Calculated properties

At the r²SCAN level, Hf₄GeC₂As (P6̄m2) shows an electrons per atom (filled shells, Hf 5d) of 2.9, an electrons per atom (filled shells, Ge 4s) of 1.4, a band centre from the Fermi level (filled shells, Ge 4s) of -8.79 eV, an electrons per atom (filled shells, Ge 4p) of 2.8, a band centre from the Fermi level (filled shells, Ge 4p) of -2.88 eV and an electrons per atom (filled shells, C 2p) of 3.3.